Calculated properties

F₅InSr in C2/c, electron transport; HSE06+SOC; Seebeck coefficient S at T = 600 K and doping concentration 1e+18 cm⁻³: -520 uV/K; Seebeck coefficient S at T = 600 K and doping concentration 1e+19 cm⁻³: -324 uV/K; Seebeck coefficient S at T = 600 K and doping concentration 1e+20 cm⁻³: -144 uV/K